First-principles data

Ba2Sc4HfZrO12 (Pm) was studied in r2SCAN (remark: doubtful: it includes the strain energy of another functional's geometry), where its ΔH_mix relative to BaSc2HfO6 (Pmc21) and BaSc2ZrO6 (Pmc21) equals 0.193 meV/atom.